Calculated properties

| Formula | Symmetry | Case | Method | Density of states within about 0.4 eV of the Fermi level [states/eV per atom] | Spin polarisation near the Fermi level [%] | Net spin moment of the cell [μB] | Largest spin moment on one atom [μB] |
|---|---|---|---|---|---|---|---|
| Ru-Ir compound RuIr3 | Pm-3m | iridium-site cobalt, 1/24 substitution | HSEsol | 0.653 | -2.13 | 2.785 | 2.315 |